{"formula": "Ta2Nb2CN", "sg": "P3m1, no. 156", "xc": "BEEF-vdW", "formation enthalpy [eV/atom]": -0.68}
{"formula": "Ba3La4O9", "sg": "R32", "xc": "r2SCAN+D4", "remark": "doubtful: it includes the strain energy of another functional's geometry", "formation enthalpy [eV/atom]": -3.34}
{"formula": "CsY2TlSe4", "sg": "P-6m2, no. 187", "xc": "MACE-MPA-0 (machine-learned potential)", "formation enthalpy [eV/atom]": -1.57}
{"formula": "Lu6TaO12", "sg": "R-3, no. 148", "xc": "DFT-r2SCAN", "formation enthalpy [eV/atom]": -3.65}
{"formula": "Ca3GeF2", "sg": "Cmcm, no. 63", "xc": "PET-MAD-S 1.6 (machine-learned potential)", "formation enthalpy [eV/atom]": -2.42}
{"formula": "Ga3PAsSb", "sg": "Imm2, no. 44", "xc": "DFT-r2SCAN", "formation enthalpy [eV/atom]": -0.35}
{"formula": "LaY5Al4", "sg": "P4/mmm, no. 123", "xc": "PET-OMat-S (machine-learned potential)", "formation enthalpy [eV/atom]": -0.34}
{"formula": "MgNbNi2", "sg": "P4/mmm, no. 123", "xc": "DFT (LDA)", "formation enthalpy [eV/atom]": -0.15}
{"formula": "Ca2Sn3O8", "sg": "C2/m, no. 12", "xc": "mBEEF", "formation enthalpy [eV/atom]": -2.37}
{"formula": "ordered Mg0.5Cd0.5Se", "sg": "I-42d, no. 122", "xc": "TPSS", "remark": "doubtful: it includes the strain energy of another functional's geometry", "formation enthalpy [eV/atom]": -0.97}
{"formula": "Cd5MgS4Se2", "sg": "Pmm2", "xc": "DFT-r2SCAN", "formation enthalpy [eV/atom]": -0.93}
{"formula": "Ca2Mn2Rh2AsP3", "sg": "C2, no. 5", "xc": "r2SCAN+rVV10", "formation enthalpy [eV/atom]": -0.85}